Computed values

At the DFT (LDA) level, a neutral Cs vacancy (12-fold site) in Cs2CO3 (space group #14) (24-atom supercell) (remark: doubtful) shows a net spin moment of the cell of 1 μB.
According to optB88-vdW, Ag substituting for In in delafossite CuInO2 (space group R-3m) (1 in 7) has a net spin moment of the cell of 1.999 μB and a largest spin moment on one atom of 0.437 μB.
At the DFT-HSE06 level, neutral antisite Ir on the Ge sublattice in CuIrGeS4 (space group #74) (28-atom supercell) (remark: doubtful) shows a net spin moment of the cell of 0.000 μB and a largest spin moment on one atom of 0.000 μB.
At the DFT-r2SCAN level, a neutral Al vacancy in YSc3Al2N6 (space group #10) (24-atom supercell) (remark: doubtful) shows a net spin moment of the cell of 2.938 μB.
According to DFT (LDA), a neutral O vacancy in a sheet of VOF3 (40-atom cell) has a net spin moment of the cell of 2 μB.
At the DFT-r2SCAN level, a substitutional As impurity at the Te site (site 3 of 3) in a sheet of ordered Sb2S0.5Te2.5 (on 1 of 10 sublattice sites) (remark: doubtful) shows a net spin moment of the cell of 0.334 μB and a largest spin moment on one atom of 0.079 μB.
At the DFT (LDA) level, a neutral Te vacancy (site 3 of 4) in InGa4Te7 (space group Pmn21) (24-atom cell) (remark: doubtful) shows a net spin moment of the cell of 0.100 μB and a largest spin moment on one atom of 0.041 μB.
At the DFT-PBEsol level, a substitutional N impurity at the S site (site 1 of 2) in Zn3S2Se (space group #156) (x_N = 25%) (remark: doubtful: the moment doesn't fit the electron count, so bands are partly filled on this k-mesh) shows a net spin moment of the cell of 0.642 μB and a largest spin moment on one atom of 0.403 μB.
At the HSE06+D3(BJ) level, Sb substituting for Te in InGaSTe (space group P-6m2) (1 in 8) (remark: doubtful) shows a net spin moment of the cell of 0.000 μB and a largest spin moment on one atom of 0.000 μB.
According to DFT-HSE06, a neutral Ga vacancy (site 6 of 7) in Ga7PAs6 (space group Cm) (42-atom cell) (remark: doubtful) has a net spin moment of the cell of 0.500 μB and a largest spin moment on one atom of 0.113 μB.
According to BLYP, neutral antisite Sc on the Sb sublattice in ScSbO4 (space group #109) (24-atom supercell) has a net spin moment of the cell of 1.925 μB and a largest spin moment on one atom of 0.459 μB.
At the HSEsol level, a neutral S vacancy in ordered PuSe0.25S0.75 (space group #221) (32-atom supercell) shows a net spin moment of the cell of 91.49 μB and a largest spin moment on one atom of 5.144 μB.
According to r2SCAN+D3(BJ)-ATM, Ti substituting for Ag in chalcopyrite AgGaS2 (space group I-42d) (1 in 8) (remark: doubtful: the moment doesn't fit the electron count, so bands are partly filled on this k-mesh) has a net spin moment of the cell of 2.338 μB and a largest spin moment on one atom of 1.565 μB.
At the DFT-PBEsol level, a neutral Li vacancy (site 3 of 3) in Li2US3 (space group #12) (36-atom supercell) shows a net spin moment of the cell of 11 μB and a largest spin moment on one atom of 1.687 μB.
At the WC level, a neutral Cd vacancy in ordered Cd0.25Zn0.75S0.5Se0.5 (space group #160) (32-atom supercell) (remark: doubtful: the moment doesn't fit the electron count, so bands are partly filled on this k-mesh) shows a net spin moment of the cell of 0.697 μB and a largest spin moment on one atom of 0.084 μB.
At the PBEsol+SOC level, a neutral Sc vacancy (site 3 of 3) in YScN2 (space group #5) (36-atom supercell) (remark: doubtful: the moment doesn't fit the electron count, so bands are partly filled on this k-mesh) shows a net spin moment of the cell of 1.592 μB, a largest spin moment on one atom of 0.187 μB and a largest orbital moment on one atom, in size of 0.002 μB.
At the optB86b-vdW level, a substitutional Nb impurity at the Sn site in CaSnO3 (space group #148) (on 1 of 8 sublattice sites) shows a net spin moment of the cell of 0.924 μB and a largest spin moment on one atom of 0.526 μB.
According to AM05, a substitutional Ga impurity at the C site in MgSnC2O6 (space group #148) (on 1 of 14 sublattice sites) has a net spin moment of the cell of 1 μB and a largest spin moment on one atom of 0.125 μB.
According to DFT-PBEsol, a neutral Se vacancy in MnSe (space group I-4m2) (32-atom cell) has a net spin moment of the cell of 0.000 μB and a largest spin moment on one atom of 4.132 μB.
According to DFT-r2SCAN, a substitutional Bi impurity at the S site in SrLa2S2F4 (space group #139) (on 1 of 8 sublattice sites) has a net spin moment of the cell of 1 μB and a largest spin moment on one atom of 0.436 μB.
According to HSE03, a neutral V vacancy in ZrTi2VN4 (space group F222) (32-atom cell) (remark: doubtful: the run may have ended in a false, metastable or unconverged electronic or spin state) has a net spin moment of the cell of 2.639 μB.
At the r2SCAN+D3(BJ)-ATM level, a substitutional Sc impurity at the Ca site in PbCl2-type CaF2 (on 1 of 8 sublattice sites) shows a net spin moment of the cell of 1 μB and a largest spin moment on one atom of 0.632 μB.
According to DFT-r2SCAN, a substitutional B impurity at the Be site in BeZn3Te4 (space group #156) (on 1 of 4 sublattice sites) (remark: doubtful: the moment doesn't fit the electron count, so bands are partly filled on this k-mesh) has a net spin moment of the cell of 0.556 μB and a largest spin moment on one atom of 0.163 μB.
At the optB88-vdW level, a neutral Cr vacancy in CrAlF6 (space group #163) (48-atom supercell) shows a net spin moment of the cell of 12 μB and a largest spin moment on one atom of 2.481 μB.